Formula, System, Theory, Remark, Transition level above valence band of 4H-SiC (+2/+1) [eV], Transition level above valence band of 4H-SiC (+2/0) [eV], Transition level above valence band of 4H-SiC (+1/0) [eV], Transition level above valence band of 4H-SiC (0/-1) [eV]
"a C dangling bond (backed by three Si, a C adatom over a second-layer C) with B in place of the C near the interface of SiO2 on the polar faces of 4H-SiC", "0.4 Å into the amorphous SiO2 from interface 1, the Si face, (0001), of 4H-SiC against SiO2", r2SCAN, one site in one model; one charge is only metastable; the same calculation in HSE06 missed its lab check, -0.33, -0.29, -0.25, 3.40